DFT results

## Th-Bi compound ThBi [Fm-3m]
r²SCAN results
resistivity at 300 K: 32 μΩ cm

## copper sulfide (Cu3S2) [P-421m], wavelength: 633, thickness: 200
r²SCAN results
yellowness b*: -8
chroma C*: 9
share of sunlight that a flat surface absorbs: 68 %
transmittance of daylight through a film 200 nm thick: 5 %
width of the hyperbolic range of photon energy: 0.00 eV
contrast of the reflectance between polarisations at 633 nm: 0 points